Formula; Symmetry; Functional; ε_∞ used in AMSET
InO(OH); Pmn21; perturbation theory (r2SCAN); 3.8
wurtz-stannite Ag2CdGeS4; -; perturbation theory (r2SCAN); 6.3